Simulation summary

compound, space group, system, method, remark, energy of substitution [eV]
monoclinic K2Li3I5, "C2/m, monoclinic", "zinc dopant on a lithium site (4-fold site), 1 of 9 replaced", rMS-RPBEl, doubtful: it includes the strain energy of another functional's geometry, 3.09
orthorhombic La2CuSbS5, "Ima2, orthorhombic", "mercury dopant on an antimony site, 1 of 4 replaced", DFT-PBEsol, doubtful: it relaxed to a cell whose proportions differ from the given one's by over 8%, 1.84
tetragonal Zr2CrZn, "P4/mmm, tetragonal", "titanium dopant on a chromium site, 1 of 8 replaced", DFT-PBEsol, -, -0.24
triclinic Pd2Cu13, "P-1, triclinic", "platinum dopant on a palladium site, 1 of 4 replaced", DFT-r2SCAN, -, -0.22
monoclinic Ga2TeS, "Cm, monoclinic", "zinc dopant on a gallium site (site 1 of 6), 1 of 18 replaced", HSE06+D3(BJ), -, 0.84
ScTiSnN, P-3m1, "C substituting for N (next to 6 Ti), 1 in 8", DFT-HSE06, -, 1.09
tetragonal Mg4Pd3In, "P4/mmm, tetragonal", "tin dopant on a magnesium site, 1 of 16 replaced", DFT (LDA), doubtful: it includes the strain energy of another functional's geometry, 0.36
monoclinic TiSe3 (titanium triselenide), "P21/m, monoclinic", "tellurium dopant on a selenium site (site 3 of 3), 1 of 24 replaced", MACE-MPA-0+D3(BJ) (machine-learned potential), -, 0.61
B2 VRu, "Pm-3m, cubic", "lanthanum dopant on a vanadium site, 1 of 16 replaced", DFT-PBEsol, -, 2.47
Al2C, P63/mmc, "Zn substituting for Al, 1 in 36", r2SCAN+SOC, -, 1.22
tetragonal Nb3Si2, "P4/mbm, tetragonal", "gallium dopant on a niobium site (4-fold site), 1 of 18 replaced", AM05, doubtful: it includes the strain energy of another functional's geometry, 0.94
Rb2NaMnO4, P21/m, "N substituting for O (site 1 of 3), 1 in 16", DFT (LDA), doubtful: it includes the strain energy of another functional's geometry, 3.24
hexagonal Fe5Ge3, "P63/mcm, hexagonal", "nickel dopant on an iron site (8-fold site), 1 of 20 replaced", PET-OMat-S (machine-learned potential), -, 0.02
monoclinic Pb4SnS5, "C2/m, monoclinic", "chlorine dopant on a sulfur site (next to 5 Pb and 1 Sn), 1 of 15 replaced", DFT-HSE06, doubtful, -0.10
BaCu4As2, R-3m, "Sn substituting for As, 1 in 8", DFT-PBEsol, -, 0.78
TiAl3-type VPd3, -, "molybdenum dopant on a vanadium site, 1 of 8 replaced", DFT-r2SCAN, -, 0.69
orthorhombic TaNbGe, "Pnma, orthorhombic", "arsenic dopant on a germanium site, 1 of 8 replaced", DFT-PBEsol, -, -0.13
monoclinic CrGaF4, "C2/c, monoclinic", "zinc dopant on a gallium site, 1 of 6 replaced", DFT-r2SCAN, doubtful, 0.76
tetragonal Zr2RuZn, "P4/mmm, tetragonal", "platinum dopant on a ruthenium site, 1 of 8 replaced", r2SCAN+SOC, doubtful: it includes the strain energy of another functional's geometry, -0.34
beta-Nb2C, P-31m, "W substituting for Nb, 1 in 18", DFT (LDA), doubtful: it includes the strain energy of another functional's geometry, 0.36
TaWMo2C4, P3m1, "B substituting for C (next to 3 Ta and 3 W), 1 in 16", PET-OMat-S (machine-learned potential), -, 0.92
Zn2SiO4, I-42d, "Mo substituting for Si, 1 in 6", DFT-r2SCAN, -, 4.93
tetragonal Hf4RhAu, "P4/mmm, tetragonal", "titanium dopant on a hafnium site (13-fold site), 1 of 16 replaced", DFT-r2SCAN, -, 0.20
Hf3GeCN, P-3m1, "As substituting for Ge, 1 in 6", TM, doubtful: it includes the strain energy of another functional's geometry, -0.10